Q: What does rev-vdW-DF2 give for the band of the rock of CH3 bonded to Si (mixed with the antisymmetric Si-C stretch of CH3 bonded to Si; the 2nd highest in wavenumber of 3 such; 2 modes per cell) at the reacting site before the step O-SiMe3* + SiCl4 → O-SiCl3* + SiMe3Cl (earlier: SiMe3(NMe2) binds at O-H and loses NMe2 as HNMe2) on α-cristobalite SiO$_{2}$(101) slab bearing 4.9 single silanols (≡Si-OH) per square nanometer of surface (1.6 nm² supercell) (remark: such values missed their lab check in r2SCAN+rVV10)?
A: The intensity-weighted band center in the harmonic approximation is 748 1/cm.